First-principles data

Task: estimate the LDA result for a neutral vacancy on the iodine sublattice in SbI3 in P-31m, no. 162 (supercell of 24 atoms, under iodine-rich conditions) (remark: doubtful: it includes the strain energy of another functional's geometry).
Answer: formation energy 2.25 eV

Q: What does GGA-PBE give for a neutral silicon antisite on the magnesium site (site 1 of 2) in SnMg2SiN4 in I-4, no. 82 (relative to the pure elements, supercell of 32 atoms) (remark: doubtful: it includes the strain energy of another functional's geometry)?
A: The formation energy is 4.06 eV.

Q: What does r²SCAN give for a neutral lithium interstitial in 2H-MoSe2 (supercell of 24 atoms, under molybdenum-rich conditions) (remark: doubtful: it includes the strain energy of another functional's geometry)?
A: The formation energy is -0.15 eV.

Q: What does SevenNet-0 (machine-learned potential) give for a neutral vacancy on the cadmium sublattice (next to 3 Se and 1 Te) in Cd3SSeTe in P3m1, no. 156 (relative to the pure elements, supercell of 24 atoms)?
A: The formation energy is 2.18 eV.

Q: What does r²SCAN give for a neutral vacancy on the magnesium sublattice (6-fold site) in Mg3P2 in P-3m1, no. 164 (supercell of 30 atoms, under magnesium-rich conditions) (remark: doubtful)?
A: The formation energy is 3.69 eV.

Q: What does GGA-PBEsol give for a neutral Sc vacancy in Sc2O2Se in I4/mmm (45-atom cell, from the pure elements) (remark: doubtful: it includes the strain energy of another functional's geometry)?
A: The formation energy is 8.65 eV.

Task: estimate the GGA-PBEsol result for a neutral vacancy on the silicon sublattice in α-MoSi2 in I4/mmm, no. 139 (supercell of 27 atoms, under molybdenum-rich conditions).
Answer: formation energy 2.48 eV

Q: What does PET-OMat-S (machine-learned potential) give for a neutral N vacancy in LiSrN in P42/mmc (24-atom cell, from the pure elements)?
A: The formation energy is 2.10 eV.

Task: estimate the optB86b-vdW result for a neutral vacancy on the tungsten sublattice in WTaN2 in Pmm2, no. 25 (relative to the pure elements, supercell of 32 atoms) (remark: doubtful: it includes the strain energy of another functional's geometry).
Answer: formation energy -1.74 eV

Q: What does GGA-PBEsol give for a neutral vacancy on the silicon sublattice (site 2 of 3) in Si3C in Imm2, no. 44 (supercell of 40 atoms, under silicon-rich conditions)?
A: The formation energy is 1.00 eV.

Task: estimate the GGA-PBE result for a neutral vacancy on the yttrium sublattice in zinc blende YN (supercell of 32 atoms, under yttrium-rich conditions).
Answer: formation energy 8.78 eV

Task: estimate the GGA-PBE result for a neutral vacancy on the zinc sublattice (site 3 of 3) in Zn3Cd2MgO6 in P3m1, no. 156 (relative to the pure elements, supercell of 36 atoms).
Answer: formation energy 5.16 eV